1. CrB-type ThIr, Ga substitutional on Ir, 1 out of 12: GGA-PBEsol substitutional energy 0.94 eV
2. corundum-type In2O3 (space group R-3c), (0001) surface, 14.5 Å film: GGA-PBEsol electron affinity (EA) 5.19 eV; vs experiment: In2O3 (Ia-3): electron affinity 4.5 eV
3. ordered Cd0.6Hg0.4S0.6Se0.4 (space group R3m), (11-20) slab, 6.4 Å thick film: r²SCAN ionization potential 5.81 eV
4. α-zirconium, neutral Zr vacancy, supercell of 36 atoms: GGA-PBEsol density of states within about 0.4 eV of the Fermi energy 1.114 states/eV per atom
5. TiGeSi2O8 (space group Immm), neutral Si vacancy, 36-atom cell, from the pure elements: GGA-PBEsol formation energy E_f 13.94 eV
6. niobium monohydride (NbH), (001) surface slab, slab thickness of about 8 Å: optB88-vdW density of states within about 0.2 eV of the Fermi energy 0.789 states/eV per atom
7. SnPS3 (space group R-3), isolated sheet, 2 layers thick: rev-vdW-DF2 me* 0.73 m_0
8. SbP2 (space group P21/m): PBE+D3(BJ) density of states within about 0.2 eV of the Fermi energy 0.381 states/eV per atom
9. gallium monosulfide (GaS) (space group R-3m), isolated sheet, 4 layers thick: PBE+D3(BJ) electron affinity (EA) 3.93 eV
10. Si3Ge2Sn (space group P3m1), P substitutional on Ge (site 4 of 4), 1 out of 12: GGA-PBE (remark: doubtful: it includes the strain energy of another functional's geometry) substitutional energy 0.54 eV
11. Sn2S3Te (space group P3m1), neutral S vacancy (site 1 of 3), 24-atom cell, from the pure elements: LDA (remark: doubtful: it includes the strain energy of another functional's geometry) formation energy E_f 1.84 eV
12. ZnCd2Hg3S3Te3 (space group Cm), neutral Te antisite on the Hg site (site 1 of 2), 36-atom cell, chemical potentials of the pure elements: GGA-PBEsol formation energy E_f 1.73 eV
13. ordered Cd0.5Hg0.5Se0.5Te0.5 (space group R3m), (11-20) slab, 9.1 Å thick film: GGA-PBE ionization potential 5.31 eV
14. rutile magnesium difluoride (space group P42/mnm), (001) slab, 6.2 Å thick film: revTPSS (remark: doubtful: it includes the strain energy of another functional's geometry) surface energy σ 0.92 J m⁻²
15. alpha-mercury(II) iodide, isolated sheet, 5 layers thick: r2SCAN+D4 electron affinity (EA) 4.65 eV
16. RuNiSi4 (space group P4/mmm), (101) slab, 12.7 Å thick film: GGA-PBEsol (remark: doubtful: the cells may differ in a second way, such as a distortion that only some of them made, so their differences needn't come from the stated change) surface energy σ 1.16 J m⁻²
17. wurtzite BP (space group P63mc), (10-10) surface, 8.3 Å film: HSE electron affinity (EA) 4.14 eV
18. 1T-platinum(IV) selenide, isolated sheet, 1-layer-thick film: LDA ionization potential 5.89 eV
19. rutile vanadium(IV) oxide, (100) slab, 9.2 Å thick film: GGA-PBE mean nearest-neighbour (NN) spacing 1.843 Å, film thickness (nucleus to nucleus) 8.847 Å, shortest interatomic distance 1.757 Å
20. ordered Hf0.25Zr0.5Ti0.25N (space group P2/m), Pb substitutional on Zr (site 2 of 2), 1 out of 8: r²SCAN a 5.526 Å, unit-cell edge length b 3.225 Å, unit-cell parameter c 5.568 Å, average nearest-neighbor distance at the 6-coordinate dopant site 2.441 Å, ΔV/V (per-atom volumes) 3.070 %
21. Bi3SbTe6, neutral Te vacancy (site 1 of 6) in a sheet, 20-atom cell, from the pure elements: LDA formation energy E_f 1.35 eV
22. ordered ReNi2Ga0.5Al0.5 (space group C2/m), (100) slab, 3.5 Å thick film: PET-OMat-S (machine-learned potential) surface energy σ 2.12 J m⁻²
23. Li2F (space group P-3m1), (11-20) slab, 4.3 Å thick film: GGA-PBEsol surface energy σ 0.65 J m⁻²
24. Al2PSb (space group Cm): SevenNet-l3i5 (machine-learned potential) average volume per atom 25.2 Å^3/atom